Calculated properties

| Formula | System | Method | Remark | Result |
|---|---|---|---|---|
| regular Si atom (as a self-trapping site) near the interface of HfO2/nitrided SiO2 on Si(001) | 1.2 Å into the amorphous SiO2 from interface 2, the first interface of SiO2 with HfO2, at a site bonded to 4 O, Fermi level at the VBM of Si | HSE06 | one site in one model; not checked against measurements | E_form in charge state q = 0, referenced to the as-built neutral configuration 0.00 eV |
| regular O atom (as a self-trapping site) near the interface of amorphous HfO2 on amorphous InGaZn4O7 | 3.6 Å into the amorphous HfO2 from interface 2, at a site bonded to 3 Hf, Fermi level at the VBM of amorphous InGaZn4O7 | r2SCAN | one site in one model; not checked against measurements | E_form in charge state q = +1, referenced to the as-built neutral configuration -0.18 eV; E_form in charge state q = 0, referenced to the as-built neutral configuration 0.00 eV |
| intact Si-Si bond near the interface of SiO2 atop strain-relaxed Si0.75Ge0.25(001) | 0.7 Å into the Si0.75Ge0.25 from interface 2, at a site bonded to 1 O + 3 Si, Fermi level at the VBM of Si0.75Ge0.25 | HISS | one site in one model; not checked against measurements | E_form in charge state q = 0, referenced to the as-built neutral configuration 0.00 eV |
| regular Si atom (as a self-trapping site) near the interface of SiO2 on the polar faces of 4H-SiC (model 3) | 1.9 Å into the amorphous SiO2 from interface 2, the C face, (000-1), of 4H-SiC against SiO2, at a site bonded to 4 O, Fermi level at the VBM of 4H-SiC | HSE06 | one site in one model; not checked against measurements | E_form in charge state q = 0, referenced to the as-built neutral configuration 0.00 eV |